Computed values

crystal  symmetry  functional  surface energy [J/m²]
MgBa2Li6(11-1) surface  No. 12  r²SCAN+rVV10  0.49